Computed values

- amorphous HfO$_{2}$ with 6.7 F atoms/nm², surface Hf atom (bonded to 6 O, and to F of the adsorbate; 3.7 Å below the adsorbate-free surface's top heavy atom) beside intact adsorbed WF6, areal coverage of 0.84 per square nanometer: r2SCAN+rVV10 (remark: one small patch, and a learned potential made the glass; the surface is metastable, as it has a lower form; a bond of the surface opens) shortest bond length Hf-O 2.00 Å, longest bond length Hf-O 2.29 Å, bond length Hf-F (to the adsorbate) 2.19 Å